Calculations on a neutral W-site vacancy in trigonal WMoS4 [P-3m1] (48-atom supercell, referenced to the pure elements) with rev-vdW-DF2 (remark: doubtful: it includes the strain energy of another functional's geometry) yield a formation energy E_f of 6.26 eV. With PET-MAD-S 1.6 (machine-learned potential), we obtain for a neutral Si-site vacancy (site 6 of 7) in monoclinic VW4Ge3Si7 [Cm] (30-atom supercell, referenced to the pure elements) a formation energy E_f of 1.99 eV. Calculations on a neutral Ti-on-Sn antisite defect (next to 6 S) in trigonal TiSnS3Se [P3m1] (36-atom supercell, referenced to the pure elements) with DFT-LDA (remark: doubtful: it includes the strain energy of another functional's geometry) yield a formation energy E_f of -2.34 eV. Calculations on the neutral H interstitial in triclinic GeSi3 [P1] (supercell of 24 atoms, under silicon-rich conditions) with DFT (PBE) (remark: doubtful: it includes the strain energy of another functional's geometry) yield a formation energy E_f of 1.59 eV. Calculations on a neutral O-site vacancy (4-fold site) in orthorhombic zirconium oxide [Pca21] (supercell of 24 atoms, under oxygen-rich conditions) with DFT (r2SCAN) (remark: doubtful: it includes the strain energy of another functional's geometry) yield a formation energy E_f of 6.35 eV. Calculations on a neutral Te-site vacancy (site 4 of 5) in triclinic Sb4SeTe5 [P1] (30-atom supercell, referenced to the pure elements) with PET-OMat-S+D3(BJ) (machine-learned potential) yield a formation energy E_f of 1.46 eV. With r2SCAN+D4, we obtain for a neutral Al-on-Si antisite defect (site 1 of 2) in kyanite (Al2SiO5) (32-atom supercell, referenced to the pure elements) (remark: doubtful: it includes the strain energy of another functional's geometry) a formation energy E_f of 2.48 eV. With DFT (PBEsol), we obtain for a neutral Ge-site vacancy in trigonal strontium digermanide [P-3m1] (supercell of 27 atoms, under germanium-rich conditions) a formation energy E_f of 1.26 eV. Calculations on a neutral Al-site vacancy (site 4 of 4) in trigonal InAl2N3 [P3m1] (36-atom supercell, referenced to the pure elements) with PET-OMat-S (machine-learned potential) yield a formation energy E_f of 8.38 eV. Calculations on a neutral F interstitial in MgCdZn4O6 [P1] (24-atom cell, from the pure elements) with SevenNet-0+D3(BJ) (machine-learned potential) yield a formation energy E_f of -0.79 eV. Calculations on a neutral In vacancy in φ-AgIn2 [I4/mcm] (24-atom cell, Ag-rich) with DFT (PBE) yield a formation energy E_f of 0.62 eV. Calculations on a neutral native N interstitial in rock-salt hafnium mononitride (supercell of 32 atoms, under hafnium-rich conditions) with PET-OMat-S (machine-learned potential) yield a formation energy E_f of 6.45 eV. Calculations on a neutral native Ge interstitial in monoclinic SnSi6Ge7 [Cm] (42-atom supercell, referenced to the pure elements) with PET-OMat-S (machine-learned potential) yield a formation energy E_f of 2.47 eV. With SevenNet-0 (machine-learned potential), we obtain for a neutral Hf-site vacancy in orthorhombic hafnium zirconate [Pmmn] (48-atom supercell, referenced to the pure elements) a formation energy E_f of 15.87 eV. Calculations on a neutral W-site vacancy in trigonal TaWN2 [P3m1] (in-plane strain: -1.2% biaxial, plane: (0001), cell size: 36 atoms, μi = μi(pure element)) with DFT (PBEsol) yield a formation energy E_f of -1.78 eV. Calculations on a neutral Si-site vacancy in 2H-carborundum (supercell of 48 atoms, under silicon-rich conditions) with SevenNet-l3i5 (machine-learned potential) yield a formation energy E_f of 6.50 eV. Calculations on a neutral Ru-site vacancy in CsCl-type ruthenium monoaluminide (supercell of 32 atoms, under aluminum-rich conditions) with DFT (r2SCAN) yield a formation energy E_f of 0.25 eV. Calculations on a neutral Ge-site vacancy in tetragonal GeSi5 [I-4m2] (supercell of 30 atoms, under germanium-rich conditions) with revPBE yield a formation energy E_f of 3.41 eV. Calculations on a neutral Te-site vacancy in hexagonal Sc6GaTe2 [P-62m] (27-atom supercell, referenced to the pure elements) with optB88-vdW (remark: doubtful: it includes the strain energy of another functional's geometry) yield a formation energy E_f of 4.05 eV. With MACE-MPA-0 (machine-learned potential), we obtain for a neutral Ru vacancy in RuCuAl4 [I422] (24-atom cell, from the pure elements) a formation energy E_f of 2.71 eV. With optB88-vdW, we obtain for a neutral Te vacancy (site 2 of 4) in WMo3Te8 [Pmm2] (24-atom cell, from the pure elements) (remark: doubtful: it includes the strain energy of another functional's geometry) a formation energy E_f of 2.67 eV. Calculations on a neutral Sn-on-Si antisite defect in tetragonal SnSi4C5 [I-4] (30-atom supercell, referenced to the pure elements) with DFT (r2SCAN) (remark: doubtful: it includes the strain energy of another functional's geometry) yield a formation energy E_f of 2.86 eV. With DFT (PBE), we obtain for a neutral O-site vacancy (site 2 of 6) in orthorhombic HfZr3O8 [Pmm2] (24-atom supercell, referenced to the pure elements) a formation energy E_f of 5.81 eV. With DFT (PBE), we obtain for the neutral Li interstitial in wurtzite aluminium nitride (supercell of 36 atoms, under aluminum-rich conditions) (remark: doubtful: it includes the strain energy of another functional's geometry) a formation energy E_f of 4.18 eV. Calculations on a neutral Al-site vacancy (site 5 of 6) in monoclinic GaAl6P7 [Cm] (42-atom supercell, referenced to the pure elements) with PET-OMat-S (machine-learned potential) yield a formation energy E_f of 5.20 eV. Calculations on the neutral H interstitial in trigonal GeSi11 [P3m1] (supercell of 48 atoms, under silicon-rich conditions) with DFT-LDA yield a formation energy E_f of 1.12 eV. Calculations on a neutral Co-site vacancy in tetragonal TaRuCo2 [P4/mmm] (32-atom supercell, referenced to the pure elements) with DFT (PBEsol) yield a formation energy E_f of 2.36 eV. Calculations on a neutral O-site vacancy in tetragonal CsOs2O6 [I41/amd] (36-atom supercell, referenced to the pure elements) with DFT (r2SCAN) yield a formation energy E_f of 3.14 eV. With DFT (PBE), we obtain for a neutral native Sb interstitial in tetragonal Al5As4Sb [I-4m2] (30-atom supercell, referenced to the pure elements) (remark: doubtful: it includes the strain energy of another functional's geometry) a formation energy E_f of 4.37 eV. With r2SCAN+D3(BJ)-ATM, we obtain for a neutral Se-site vacancy in a sheet of WSSe (36-atom supercell, referenced to the pure elements) a formation energy E_f of 2.65 eV. With DFT (PBEsol), we obtain for a neutral Sb-site vacancy in cubic In4Sb3As [P-43m] (32-atom supercell, referenced to the pure elements) (remark: doubtful) a formation energy E_f of 2.14 eV. Calculations on a neutral Mn-site vacancy in tetragonal Na2Mn2AsSb [P4mm] (24-atom supercell, referenced to the pure elements) with DFT (PBEsol) yield a formation energy E_f of 0.95 eV.